* zinc gallium hafnium sulfide ZnGa₂HfS₆ in C2/m: r2SCAN meta-GGA density 4.29 g/cm3, energy above the convex hull of competing phases 24 meV per atom, cohesive energy per atom 4.27 eV atom⁻¹
* W-Bi compound W₂₆Bi in Im-3m, spin-unpolarized: r2SCAN meta-GGA density 18.99 g/cm3, cohesive energy per atom 7.62 eV atom⁻¹, density of states at the Fermi energy 0.382 per eV per atom
* Mg2SnS4 in I-42d: r²SCAN+rVV10 ΔH_f -1.14 eV atom⁻¹
* Ba-Sr-Pt compound BaSr₃Pt₅ in Cmcm: PET-MAD, harmonic, on a structure that the potential relaxed and DFT didn't lowest Γ-point optical phonon frequency from a machine-learned potential (negative if imaginary) 21 cm^-1, highest Γ-point phonon frequency without LO-TO splitting (machine-learning potential) 165 cm^-1, MLIP-predicted frequency of the softest cell-doubling mode (negative for an unstable mode) 12 cm^-1, MLIP minimum phonon frequency ω_min (negative if imaginary, otherwise 0) 0 cm^-1, maximum phonon frequency (machine-learning potential) 171 cm^-1, ⟨ω_ph⟩ (ML potential) 97 cm^-1